| Formula | Case | Theory | Remark | Result |
|---|---|---|---|---|
| H interstitial in amorphous In-Ga-Zn-O (In:Ga:Zn = 1:4:1) | Fermi level at the conduction band minimum, against ½H2 | DFT (r2SCAN) | a learned potential made the glass; not checked against measurements | site-to-site standard deviation of the formation energy in charge state +1 0.25 eV; σ(E$_{form}$) over sites (q = -1, hydride only at q = -1) 0.40 eV |
| Cl on O's site in amorphous In-Zn oxide (In:Zn = 1:1) | Fermi level at the conduction band minimum, against ½Cl2 and ½O2 | HISS | a learned potential made the glass; not checked against measurements; the sites that gave a value needn't be typical; some sites trap no further electrons; some of its traps are shallow in r2SCAN, and may ionise in a larger cell | site-to-site standard deviation of the formation energy in charge state -1 0.83 eV |